Within r2SCAN, CaY2O4 (space group Fd-3m) is found to have an Y–O nearest-neighbor distance of 2.28 Å and a Ca–O nearest-neighbor distance of 2.29 Å. SnP<sub>2</sub>O<sub>7</sub> (space group P2<sub>1</sub>/c, no. 14) (absolute temperature 300 K) was studied in r2SCAN, where its lattice thermal conductivity κ<sub>L</sub> equals 2.4 W/(m K), its phonon thermal conductivity of the isotopically pure crystal equals 2.4 W/(m K), its lattice thermal conductivity at a grain size of 100 nm equals 2.0 W/(m K), its thermal diffusivity due to phonons equals 1.2 mm²/s, its C<sub>V</sub> per unit volume equals 1.91 MJ/(m³ K) and its C<sub>v</sub>-weighted anharmonic phonon linewidth as % of frequency equals 2.6. Within HSE06 with spin–orbit coupling, electrons in As5Te7I (space group Cm) is found to have a max. power factor/τ (T = 300 K) of 12 ×10¹⁰ W/(m K² s), a max. power factor/τ (T = 600 K) of 26 ×10¹⁰ W/(m K² s) and a max. power factor/τ (T = 900 K) of 38 ×10¹⁰ W/(m K² s). Within r²SCAN+rVV10, P<sub>2</sub>S<sub>7</sub> (space group P2<sub>1</sub>/c, no. 14) is found to have a formation energy of -0.2 eV per atom. BaCo<sub>2</sub>Ge<sub>2</sub> (barium cobalt germanide) (space group I4/mmm, no. 139) was studied in r2SCAN, where its mean vibrational wavenumber of the Ba sublattice equals 87 cm^-1, its mean vibrational wavenumber of the Co sublattice equals 190 cm^-1 and its mean vibrational wavenumber of the Ge sublattice equals 170 cm^-1. Within HSE06, AlInZnTeSe<sub>3</sub> (space group P1, no. 1) is found to have a high-frequency dielectric constant of 6.58, an optical index n of 2.57, an optical birefringence of 0.071, an optical reflectivity at photon energies below E<sub>g</sub> of 0.193 and an electronic polarizability volume of 29.2 Å³ per formula unit. Co2Mn3O8 (space group Pmn21) was studied in r²SCAN+U and PBEsol+U, where its strongest IR peak position equals 460 cm^-1, its maximum IR mode intensity equals 1820 km/mol, its total IR intensity equals 10927 km/mol and its maximum polar-mode LO frequency ω<sub>LO</sub> equals 721 cm^-1. LiPN2 (space group I-42d) (at 600 K) was studied in r2SCAN, where its heat-carrier mean free path (median) equals 24 nm, its thermal-conductivity-weighted median phonon group velocity equals 5.7 km/s and its median τ<sub>ph</sub> (heat carriers) equals 3.7 ps. Within r²SCAN+rVV10, AuInS2 (space group Ibam) (remark: without LO-TO splitting) is found to have a highest phonon wavenumber at q = 0 (without LO–TO splitting) of 354 cm^-1. BiInO3 (space group R3c) was studied in r2SCAN (remark: signs depend on the cell's orientation), where its NLO coefficient d31 equals -6.86 pm/V, its NLO coefficient d33 equals -5.00 pm/V and its NLO coefficient d22 equals -2.20 pm/V. LiO<sub>8</sub> (space group P2/m, no. 10) was studied in r²SCAN+rVV10, where its mean vibrational wavenumber of the Li sublattice equals 299 cm^-1 and its mean vibrational wavenumber of the O sublattice equals 379 cm^-1. Aurivillius-phase W<sub>2</sub>Bi<sub>2</sub>O<sub>9</sub> (space group Pbcn, no. 60) was studied in r2SCAN, where its O rms displacement from equilibrium along a, ⟨u_a²⟩^(1/2), at 298 K equals 0.091 Å, its rms displacement u<sub>rms</sub> of O along [010] at T = 298 K equals 0.091 Å and its rms thermal displacement of O atoms parallel to c at 298 K equals 0.093 Å.